Simulation summary

α-cristobalite SiO2(101) slab terminated by 4.9 single Si–OH groups per nm² of surface, etch step (*O)3SiCl + Cl2(g) → (*O)2SiCl2 + *OCl (Cl2 breaking the Si-O back bond), 1.63 nm² cell | r2SCAN+rVV10 (remark: so low a frequency is only rough) | lower limit of the transition-state imaginary vibrational frequency: 130 cm^-1
H-terminated Si(111) (one H per surface Si atom), etch step (*Si)Si(OH)3 → *Si(OH) + Si(OH)2(g) (Si(OH)2 leaving), 1.15 nm² cell | r2SCAN+rVV10 (remark: the saddle covers only part of the step; so low a frequency is only rough) | lower limit of the transition-state imaginary vibrational frequency: 62 cm^-1
Si0.5Ge0.5(100)-(2×1), with one H on each dimer atom, etch step (*Si)GeF3 + HF(g) + H2O(g) → *SiH + GeF4(g) + H2O(g) (HF breaking the last Ge-Si back bond, with H2O as the proton's relay; once the site has reacted with 2 HF), at a site where one Ge atom starts bonded to F at 1.72, F at 1.74, F at 1.74, Si at 2.39 Å, 1.22 nm² cell | r2SCAN+rVV10 (remark: one random arrangement of the alloy) | lower limit of the imaginary vibrational frequency at the transition state: 1046 cm^-1
Ge(111), with one H on each top Ge atom, etch step (*Ge)SiHF2 + H2O(g) → *GeH + SiHF2(OH)(g) (H2O breaking the last Si-Ge back bond), 1.25 nm² cell | r2SCAN+rVV10 (remark: so low a frequency is only rough) | lower limit of the transition-state imaginary vibrational frequency: 159 cm^-1